Simulation summary

HSE06 + one-dimensional multiphonon theory gives a Ta<sub>Ga</sub> center in zinc-blende gallium phosphide (total magnetic moment 2 μB for q = 0 and 1 μB for q = -1) (remark: the spin is unsure; such values missed their lab check badly, and real capture can be far faster) a direct multiphonon capture cross-section at 300 K (electron capture at charge 0) of 3e-15 cm², a direct multiphonon capture cross-section at 150 K (electron capture at charge 0) of 5.3e-15 cm², a direct multiphonon capture cross-section at 450 K (electron capture at charge 0) of 2.1e-15 cm², a direct multiphonon capture coefficient at 300 K (electron capture at charge 0) of 5.7e-08 cm³/s and an activation energy of the capture cross-section near 300 K (electron capture at charge 0) of -0.02 eV.

r2SCAN+rVV10 gives the reaction O-H* + In(acac)3 → O-In(acac)2* + Hacac (first ligand exchange) on hydroxylated β-Ga2O3(010), with 5.8 terminal OH and 5.8 bridging OH per nm² (1.37 nm² cell) (remark: crowded by its periodic images; the saddle may be that of another motion) a zero-point correction to the activation barrier (from the adsorbed state) of -0.07 eV and a zero-point correction to the transition-state energy (relative to the separated reactants) of 0.00 eV.